Simulation summary

We ran r2SCAN on TaTi3C4 [Cmmm] and found that its DOS at the Fermi level (SOC included) is 0.21 per eV per atom and its cohesive energy including spin-orbit coupling is 7.45 eV atom⁻¹.
When Hf3InN2 [P6_3/mmc] is calculated with r2SCAN, the DOS at the Fermi level (SOC included) is 0.39 per eV per atom.
When Ru2ThGe2 [I4/mmm] is calculated with r2SCAN, the DOS at the Fermi level (SOC included) is 0.46 per eV per atom.
When Ti5Te4 [I4/m] is calculated with r2SCAN, the DOS at the Fermi level (SOC included) is 0.52 per eV per atom.